Crystal	Space group	Functional	Result
MgBe5P4	P2/m, No. 10	r2SCAN meta-GGA	energy above competing phases 10 meV/atom
Na3Cu7S7	R3m, No. 160	r2SCAN meta-GGA	energy above competing phases 23 meV/atom; states at Fermi level 0.60 per eV per atom
LuAgF4	I4/mcm, No. 140	r2SCAN meta-GGA	energy above competing phases 35 meV/atom
SrCuO2	Cmcm, No. 63	r2SCAN meta-GGA	energy above competing phases -10 meV/atom; cohesive energy 4.78 eV/atom
potassium azide (KN3)	P2/m, No. 10	r2SCAN meta-GGA	energy above competing phases 24 meV/atom
LiCuO2	R-3m, No. 166	r2SCAN+rVV10	energy above competing phases 15 meV/atom
Mg2HgF6	C2/m, No. 12	HSE06 hybrid DFT	energy above competing phases 18 meV/atom
lanthanum cobaltite (LaCoO3)	P21/c, No. 14	r2SCAN+U	energy above competing phases -29 meV/atom
LiBaI3	P21/m, No. 11	r2SCAN meta-GGA	energy above competing phases 26 meV/atom
Sc3Al6Si2	C2/m, No. 12	DFT (PBE)	energy above competing phases 21 meV/atom
TlAlCrF7	Cmcm	r2SCAN+rVV10	energy above competing phases 27 meV/atom
BeBCN3	P21, No. 4	r2SCAN meta-GGA	energy above competing phases 40 meV/atom